First-principles data

WMo3Te8 (space group Pmm2) was studied in rev-vdW-DF2, where its distance from Mo to its farthest first-shell neighbor equals 2.734 Å.
In4Ga4S3Se5 (space group P3m1) was studied in SevenNet-l3i5 (machine-learned potential) (remark: doubtful: it includes the strain energy of another functional's geometry), where its formation enthalpy equals -0.52 eV atom⁻¹.
ordered W0.5Mo0.5PI (space group Pmc2_1, No. 26) was studied in r²SCAN+D3(BJ), where its formation enthalpy equals -0.03 eV atom⁻¹.
Er2Fe2Sn (space group P4/mbm) was studied in GGA-PBE, where its lattice parameter along the a axis equals 7.019 Å and its unit cell dimension c equals 4.102 Å.
Within GLLB-SC, Ba3ZrTi2O9 (space group Pmm2, No. 25) is found to have a CBM effective mass of 1.09 m_e.
A sheet of CuSnO2 was studied in RPBE (remark: without LO-TO splitting), where its highest-frequency Γ mode without LO–TO splitting equals 503 1/cm.
In5GaAs6 (space group Cm) (+3.6% biaxial strain in the (001) plane) was studied in AM05, where its total energy per atom referenced to zero strain equals 24.43 meV/atom and its average in-plane stress (σxx + σyy)/2 (tensile > 0) equals 3.698 GPa.
GaAlO3 (space group R3m, No. 160) (lattice fixed to that of InAlO3) was studied in GGA-PBE (remark: without LO-TO splitting), where its highest-frequency Γ mode without LO–TO splitting equals 551 1/cm.
Within GGA-PBE, Co4GeSi3 (space group R3) (-0.75% biaxial strain in the (0001) plane) is found to have a total energy per atom referenced to zero strain of 1.619 meV/atom and an average in-plane stress (σxx + σyy)/2 (tensile > 0) of -2.880 GPa.
ordered Sb2Se1.5Te1.5 (space group Pmn2_1, No. 31) was studied in PBE+D3(BJ) (remark: doubtful: the k-points may have missed a band edge, or a crossing of bands), where its CBM effective mass equals 0.17 m_e.
SrTiO3 (space group Imma) was studied in GGA-PBE (remark: doubtful), where its direction-averaged hole mass mh (harmonic mean) equals 1.455 m_e.
ordered Ta0.5Nb0.5C (space group R-3m, No. 166) (-1% isotropic strain within the (0001) plane) was studied in DFT-LDA, where its electronic density of states near the Fermi level (within about 0.2 eV) equals 0.328 states/eV per atom, its mean Fermi speed equals 7.754 10⁵ m/s and its average in-plane stress (σxx + σyy)/2 (tensile > 0) equals -6.614 GPa.